r2SCAN+SOC gives AlGa<sub>2</sub>Ir<sub>3</sub> [P4/mmm] a formation energy of -0.60 eV atom⁻¹.